Q: What does r2SCAN+SOC give for a (110) slab of Rh5Cu (P4/mmm, No. 123) (7.6 Å film)?
A: The density of states within about 0.2 eV of the Fermi level is 1.694 states/eV per atom.

Task: estimate the WC result for a (100) slab of TaRhNiZn (I-4m2, No. 119) (5.8 Å film).
Answer: density of states within about 0.2 eV of the Fermi level 0.810 states/eV per atom

Q: What does DFT-LDA give for a (100) slab of HfTi2C (Cmmm, No. 65) (9.2 Å film)?
A: The density of states within about 0.2 eV of the Fermi level is 1.110 states/eV per atom.

Q: What does GGA-PBEsol give for La3PdGe3 (Imm2)?
A: The density of states within about 0.2 eV of the Fermi level is 0.838 states/eV per atom, the shear modulus (Hill average) is 26.36 GPa, the Young's modulus (Hill average) is 70.37 GPa, the Poisson's ratio (Hill average) is 0.335, the longitudinal speed of sound in a polycrystal is 3.849 km/s and the transverse speed of sound in a polycrystal is 1.919 km/s.